{"formula": "surface reaction CH₃OH* → CH₂OH* + H* on the Si-terminated MnP-type RhSi(011) surface (axes b < a < c)", "xc": "RPBE//rev-vdW-DF2", "intrinsic activation energy of the surface step, from the adsorbed reactant [eV]": 1.62, "transition-state energy referenced to the vapour-phase reactant [eV]": 1.30}
{"formula": "loss of one F atom from adsorbed SiFI to the surface, forming SiI* and F*, on Si-terminated NiSi₂(111)", "xc": "rev-vdW-DF2", "remark": "this method missed its lab check; only an estimate, as no saddle converged", "intrinsic activation energy of the surface step, from the adsorbed reactant [eV]": 0.64}